DFT results

With BEEF-vdW, we obtain for tetragonal GdSH (No. 129) (at 2 GPa) a largest spin moment on one atom of 6.758 μB. With r2SCAN+D4, we obtain for C12H10CuN12 (P-1) (-0.75% biaxial strain in the (001) plane) a largest spin moment on one atom of 0.678 μB.